First-principles data

Q: What does r²SCAN+rVV10 give for orthorhombic C$_6$H$_8$CdN$_{10}$O$_2$ (Fdd2, no. 43)?
A: The convex hull distance ΔE$_{hull}$ is 204 meV/atom, the E$_{coh}$ is 4.60 eV/atom and the ρ is 2.12 g/cm3.

Task: estimate the r2SCAN result for cubic He$_2$CaZrF$_6$ (Fm-3m, no. 225).
Answer: convex hull distance ΔE$_{hull}$ 29 meV/atom, E$_{coh}$ 4.59 eV/atom and ρ 2.70 g/cm3

Q: What does r²SCAN+rVV10 give for C13H10BF2N3 (Cc)?
A: The N 2p orbital occupancy per atom is 3.5, the band center ε_2p − E$_{VBM}$ of occupied N states is -5.78 eV, the F 2p orbital occupancy per atom is 5.5 and the band center ε_2p − E$_{VBM}$ of occupied F states is -4.91 eV.

Q: What does r2SCAN give for hexagonal rubidium scandium oxide RbScO$_2$ (P6$_3$/mmc, no. 194)?
A: The distance between the nearest scandium and oxygen atoms is 2.16 angstrom and the distance between the nearest rubidium and oxygen atoms is 2.83 angstrom.

Task: estimate the r2SCAN result for orthorhombic KB$_3$N$_2$H$_{12}$ (Cmcm, no. 63).
Answer: ρ 1.03 g/cm3

Q: What does r²SCAN+rVV10 give for tetragonal barium silver selenide BaAg$_2$Se$_2$ (I4$_1$/amd, no. 141)?
A: The V$_{zz}$(Se) is -15.7 ×10²¹ V/m² and the electric field gradient asymmetry η at the selenium nucleus is 0.34.

Task: estimate the r2SCAN result for cubic Nb$_6$SbTe (Pm-3, no. 200).
Answer: interband part of Im ε(ω) at a photon energy of 0.5 eV 46, interband part of Im ε(ω) at a photon energy of 0.75 eV 47, interband part of Im ε(ω) at a photon energy of 1 eV 40, interband part of Im ε(ω) at a photon energy of 1.25 eV 39, interband part of Im ε(ω) at a photon energy of 1.5 eV 40 and interband part of Im ε(ω) at a photon energy of 2 eV 36

Q: What does r2SCAN give for Be2Am2GeO7 (P-421m)?
A: The modulus of the Am atomic spin moment with SO coupling is 5.27 μB and the total spin magnetic moment with spin-orbit coupling is 11.69 μB per formula unit.

Q: What does r2SCAN give for monoclinic Fe$_2$Pd$_8$Zn intermetallic (C2/m, no. 12)?
A: The ⟨q$_{Bader}$⟩(Fe) is 0.81 e, the ⟨q$_{Bader}$⟩(Pd) is -0.27 e and the ⟨q$_{Bader}$⟩(Zn) is 0.54 e.

Task: estimate the r²SCAN+rVV10 result for tetragonal barium zinc bismuth arsenide BaZnBiAs (I4/mmm, no. 139).
Answer: CIE 1976 lightness 60, CIELAB a* 11, yellowness (b*) -9 and CIELAB chroma C* 14

Q: What does r²SCAN+rVV10 give for monoclinic La$_6$AsP$_2$Te$_3$ (C2/m, no. 12)?
A: The C$_{44}$ is 69.1 GPa, the C$_{55}$ is 32.5 GPa, the C$_{66}$ is 26.6 GPa, the C$_{15}$ is 20.0 GPa, the C$_{25}$ is -11.7 GPa and the C$_{35}$ is -9.5 GPa.

Q: What does r2SCAN give for tetragonal Ba$_2$Zn$_4$InGa$_3$ intermetallic (P-4m2, no. 115)?
A: The position of the reflectivity dip is 670 nm and the reflectivity at the dip wavelength is 50 %.